{"compound": "Rh2Al5", "space_group": "P63/mmc", "system": "Rh 3d core level, reference: rhodium, in space group 225", "method": "DFT (r2SCAN)", "binding energy from the Fermi level [eV]": 307.79, "binding energy shift [eV]": 0.59, "initial state part of the shift [eV]": -0.05, "screening part of the shift [eV]": 0.64}
{"compound": "Cu2Ge2Y", "space_group": "I4/mmm", "system": "Ge 3d, reference: germanium, in space group 227", "method": "DFT (r2SCAN)", "binding energy from the Fermi level [eV]": 28.79, "binding energy shift [eV]": -0.57, "initial state part of the shift [eV]": -0.27, "screening part of the shift [eV]": -0.30}
{"compound": "orthorhombic CoMnSi", "system": "Si 2p, reference: silicon, in space group 227", "method": "DFT (r2SCAN)", "binding energy from the Fermi level [eV]": 98.74, "binding energy shift [eV]": -0.05, "initial state part of the shift [eV]": 0.16, "screening part of the shift [eV]": -0.21}
{"compound": "Heusler Pd2SbY", "system": "Y 3d, reference: yttrium, in space group 194", "method": "DFT (r2SCAN)", "binding energy from the Fermi level [eV]": 156.35, "binding energy shift [eV]": 0.55, "initial state part of the shift [eV]": 0.13, "screening part of the shift [eV]": 0.43}